First-principles data

Within PW6B95-D3(BJ)//ωB97X-D3(BJ), the product complex of the gas-phase silylation Rh(Me-amd)(CO)2 + Si2H6 → Rh(SiH3)(CO)2 + SiH3N(C(CH3)(NCH3))(CH3) (singlet; Me-amd: N,N'-dimethylacetamidinate) (remark: not checked against measurements) is found to have an enthalpy at 298 K relative to the separated reactants of -93.7 kJ/mol. the reactant complex of the gas-phase abstraction Cu(Me-amd) + O → Cu(CH3NC(CH2)NCH3) + OH (triplet; Me-amd: N,N'-dimethylacetamidinate) was studied in PBE0-D3(BJ)//ωB97X-D3(BJ) (remark: not checked against measurements), where its enthalpy at 298 K relative to the separated reactants equals -265.7 kJ/mol. the product complex of the gas-phase protolysis NbCp(CO)4 + HI → NbI(CO)4 + CpH (singlet) was studied in PW6B95-D3(BJ)//ωB97X-D3(BJ) (remark: not checked against measurements), where its enthalpy at 298 K relative to the separated reactants equals -4.7 kJ/mol. Within PBE0-D3(BJ)//ωB97X-D3(BJ), the prereaction complex for the ligand exchange TaH(CH₃)₃Cl(g) + AlH₃(g) → TaH₂(CH₃)₃(g) + AlH₂Cl(g) (singlet spin state) (remark: not checked against measurements) is found to have an enthalpy at 298 K relative to the separated reactants of -136.8 kJ/mol. Within PBE0-D3(BJ)//ωB97X-D3(BJ), the product complex of the gas-phase protolysis RhF6 + HN(CH3)2 → Rh(N(CH3)2)F5 + HF (quartet) (remark: not checked against measurements) is found to have an enthalpy at 298 K relative to the separated reactants of -285.5 kJ/mol. the WH₄Cl₂···SiH₃Cl product complex formed by gas-phase ligand exchange between WH₃Cl₃ and SiH₄ (singlet spin state) was studied in PW6B95-D3(BJ)//ωB97X-D3(BJ) (remark: not checked against measurements), where its enthalpy at 298 K relative to the separated reactants equals 14.1 kJ/mol. Within PW6B95-D3(BJ)//ωB97X-D3(BJ), an intermediate of the gas-phase ligand exchange CoCp2 + Al(CH3)3 → Co(CH3)Cp + Al(CH3)2Cp (doublet, with both the old and the new bonds) (remark: not checked against measurements) is found to have an enthalpy at 298 K relative to the separated reactants of 18.3 kJ/mol. Within ωB97M-V//ωB97X-D3(BJ), the entrance-channel complex of the gas-phase MoBr₄ + SiH₃N(CH₃)₂ → Mo(N(CH₃)₂)Br₃ + SiH₃Br exchange reaction (spin multiplicity 3) (remark: not checked against measurements) is found to have an enthalpy at 298 K relative to the separated reactants of -78.5 kJ/mol. the product-complex minimum on the gas-phase potential energy surface for the protolysis RhCl₃ + HBr → RhBrCl₂ + HCl (singlet spin state) was studied in r2SCAN-D4//ωB97X-D3(BJ) (remark: not checked against measurements; a ground state's spin is unsure), where its enthalpy at 298 K relative to the separated reactants equals -71.9 kJ/mol. Within ωB97M-V//ωB97X-D3(BJ), the reactant complex of the gas-phase protolysis Ti(N(CH3)2)3Cp + CH3OH → Ti(N(CH3)2)2(CH3O)Cp + HN(CH3)2 (singlet spin state) (remark: not checked against measurements) is found to have an enthalpy at 298 K relative to the separated reactants of -30.7 kJ/mol. the reactant complex of the gas-phase protolysis Cu(dmap)2 + CH3CH(CH3)OH → Cu(CH3CH(CH3)O)(dmap) + Hdmap (doublet; Hdmap: 1-dimethylamino-2-propanol, dmap: 1-dimethylamino-2-propoxide) was studied in PW6B95-D3(BJ)//ωB97X-D3(BJ) (remark: not checked against measurements), where its enthalpy at 298 K relative to the separated reactants equals -48.9 kJ/mol. Within ωB97M-V//ωB97X-D3(BJ), the RC for the gas-phase protolysis Nb(N(CH₃)₂)5 + H₂O₂ → Nb(N(CH₃)₂)4(OOH) + HN(CH₃)₂ (singlet spin state) (remark: not checked against measurements) is found to have an enthalpy at 298 K relative to the separated reactants of -35.2 kJ/mol.